Calculated properties

At the ωB97M-V/SMD//B3LYP-D4 level, the first transition state in the aqueous cleavage of the Ti-N bond of Ti(OH)3-NHTi(OH)3 (a cluster model of the oxidised surface of a nitride of Ti) by HF2⁻ (3 further explicit waters, etchant at 1 mol/L, a path on which the metal first binds the new group; at this point: Ti-F forms) shows a Ti-N Wiberg bond order (bond to the leaving group) of 0.51 and a Ti-F Wiberg bond order (forming bond) of 0.16.